α-MoO3 (space group Pnma) by r²SCAN+U => bulk modulus K 74 GPa